PBEsol gives SrAu6Ga4 [P-6m2, #187] a D(E) averaged from about 0.4 eV below to about 0.4 eV above EF of 0.337 states/eV per atom.
HSE06 gives a neutral Hf-on-Mn antisite in Hf4Mn [I4/m] (25-atom cell) a D(E) averaged from about 0.4 eV below to about 0.4 eV above EF of 0.676 states/eV per atom.
PBEsol gives an As-for-Fe substitution in iron distannide (FeSn2) [Fmmm, #69] (on 1 of 12 sublattice sites) a D(E) averaged from about 0.4 eV below to about 0.4 eV above EF of 0.650 states/eV per atom, a spin polarization near the Fermi level of 2.47 %, a net spin magnetic moment per cell of 1.175 μ_B and a highest spin moment of any atom of 1.821 μ_B.
PBEsol gives a Si-for-C substitution in YScCS [P6_3mc, #186] (on 1 of 8 sublattice sites) a D(E) averaged from about 0.4 eV below to about 0.4 eV above EF of 0.171 states/eV per atom.